Calculated properties

HSE06 run on missing N atom near the SiO₂-on-Si₃N₄ interface, interface 1, depth 1.8 Å into a-Si₃N₄, 3 silicon neighbors (remark: one site in one model; shallow levels aren't counted; the defect moves or rebonds away from this site) finished: lowest-formation-energy charge state with the Fermi level at the valence band edge of amorphous Si₃N₄ = 1 e, equilibrium charge state at EF = EC in a-Si₃N₄ = -1 e